Simulation summary

| Crystal | Symmetry | Case | Method | Remark | Result |
|---|---|---|---|---|---|
| Hf2NbSb2 | I4/mmm | - | r²SCAN | - | E_f -0.49 eV/atom |
| MoRhSi2 | P2_1 | - | r²SCAN | - | computed E_gap 0.00 eV |
| BaTa18Mo16As4 | P4/mmm | - | r²SCAN+rVV10, for its lowest face | - | surface energy γ 0.87 J/m²; work function 3.60 eV |
| Ti2Mo2Ru | I4/mmm | - | r²SCAN | - | computed E_gap 0.00 eV |
| Co5Au2Al6 | I4/mmm | - | r²SCAN | - | maximum local magnetic moment 0.86 μB; saturation magnetization 0.08 T; magnitude of the spin polarisation of the Fermi-level density of states 8 % |
| Rb2GeO3 | Cmc2_1 | - | r²SCAN | - | bulk modulus B 44 GPa |
| TmCuO2 | P2/c | - | r²SCAN | no self-trapped carrier was found | energy gain upon hole self-trapping 0.00 eV |
| LiNiVO4 | P4122 | - | r²SCAN | - | cell volume per atom 9.7 A^3/atom |
| K2W4O13 | P-3 | - | HSE06 | - | computed E_gap 3.42 eV |
| Ca3MgGa8O16 | Pm | - | r²SCAN | - | magnetic moment 0.00 μB/atom |
| V4Mn2CoSi | R-3m | - | r²SCAN | - | rigidity modulus 91 GPa; E 217 GPa |
| InAl3Sb4 | Pmc2_1 | interstitial H (H_i) | the study of a defect (r²SCAN, against HSE06's band edges) | - | ΔH_f of the defect at E_F = E_VBM + E_g/2 in its most favorable growth limit 1.57 eV |